According to r2SCAN meta-GGA, Nb2B3 (Cmcm) has a density of states within about 0.4 eV of the Fermi energy of 0.272 states/eV per atom.

According to r2SCAN meta-GGA, IrGe (P63/mmc) has a density of states within about 0.4 eV of the Fermi energy of 0.334 states/eV per atom.